Simulation summary

- Pt<sub>7</sub>Cu (#225), +2% uniaxial strain along [111], other dimensions held: HSE06 DOS within ~0.2 eV of E<sub>F</sub> 0.677 states/eV per atom
- Li2BaCrO4 (I-42m): SevenNet-l3i5 (machine-learned potential) compression modulus 71 GPa
- Ba<sub>2</sub>LaSbO<sub>6</sub> (#225), on the lattice of Ba2TbSbO6: r2SCAN0 calculated E<sub>g</sub>^dir 7.214 eV
- Sc4Ag2LiAl (R-3m): PBEsol ΔH<sub>f</sub> -0.2 eV atom⁻¹
- UCuSb<sub>2</sub> (#129): r2SCAN magnetic moment 0.6 μ_B/atom
- MnCr<sub>2</sub>Co<sub>5</sub> (#65): r2SCAN+rVV10 ΔH<sub>f</sub> 0.3 eV atom⁻¹
- Mn<sub>2</sub>PdIn (#216): SevenNet-l3i5 (machine-learned potential) ΔH<sub>f</sub> 0.0 eV atom⁻¹
- Mn<sub>7</sub>Fe<sub>2</sub>O<sub>6</sub> (#12): HSE06 calculated energy gap 0.0 eV
- Hf<sub>2</sub>Nb<sub>3</sub>MoC<sub>4</sub> (#156): WC (remark: doubtful: it includes the strain energy of another functional's geometry) ΔH<sub>f</sub> -0.4 eV atom⁻¹
- ordered FeCo<sub>2</sub>Si<sub>1.5</sub>Ge<sub>0.5</sub> (#25), -2% uniaxial strain along [001]: PBEsol longest Si bond length in the first coordination shell 2.550 Å, mean ε<sub>trans</sub> 0.521 %
- FeRh<sub>3</sub>Al<sub>2</sub> (#123): vdW-DF-cx+SOC DOS within ~0.2 eV of E<sub>F</sub> 0.519 states/eV per atom, maximum atom-resolved spin moment 3.089 μ_B, maximum absolute local orbital moment 0.050 μ_B
- ordered AgSbSe<sub>0.5</sub>S<sub>2.5</sub> (#8): r2SCAN average volume per atom 25 Å³/atom
- Sr<sub>3</sub>MnO (#221): r2SCAN+rVV10 ΔH<sub>f</sub> -1.0 eV atom⁻¹
- C<sub>4</sub>H<sub>12</sub>F<sub>4</sub>O<sub>2</sub>Se<sub>2</sub>Pb<sub>2</sub> (#2), at 4.5 GPa: LDA harmonic average of the effective mass of holes over crystal directions 4.499 m_0
- Sr<sub>2</sub>WTiO<sub>6</sub> (#12): PBEsol+DMFT maximum dynamically screened moment of a d shell in the paramagnetic state 0.096 μ_B, largest equal-time local magnetic moment of any d shell 1.306 μ_B, quasiparticle mass enhancement 1.067
- CrAl<sub>2</sub> (#191): PET-OMat-S (machine-learned potential) ΔH<sub>f</sub> 0.0 eV atom⁻¹